DFT results

- cubic Cr1 Mn2 Pd1 (No. 225): MS-B86bl atomic volume 15.6 Å³ per atom
- orthorhombic Al3 Ge2 La2 Lu1 Ni1 (No. 38), +1% uniaxial strain along [010]: r²SCAN unit-cell parameter a 4.166 Å, lattice parameter b 13.06 Å, c-axis length 6.962 Å, theoretical density 6.466 g cm⁻³, average nearest-neighbor distance ⟨d_NN⟩ 2.723 Å, smallest first-neighbour distance of nickel 2.601 Å
- n = 2 Ruddlesden–Popper Sr₃Ti₂O₇, -4.5% biaxial strain in the (110) plane, other dimensions held: mBJ computed lowest direct bandgap 3.319 eV
- rhombohedral B3 Ga4 P7 (No. 146): PBEsol average electron effective mass 0.31 mₑ
- Ca2TiSnPN3 (Pm), +2.4% biaxial strain in the (001) plane: HSE06 computed E_gap 1.01 eV
- CdRhF6 (R-3): vdW-DF-C09 electronic DOS in a window of about ±0.2 eV centered on the Fermi energy 0.797 states/eV per atom, near-E_F spin polarization -86.06 %, maximum atom-resolved spin moment 0.565 Bohr magnetons
- tetragonal Au1 Ir3 (No. 139), on the lattice of Ir3Rh: LDA electronic DOS in a window of about ±0.2 eV centered on the Fermi energy 1.017 states/eV per atom
- orthorhombic Ag1 Ga6 Sn1 (No. 38): BEEF-vdW (remark: doubtful: it includes the strain energy of another functional's geometry) total energy with respect to the P4/mmm-ordered phase 0.874 meV per atom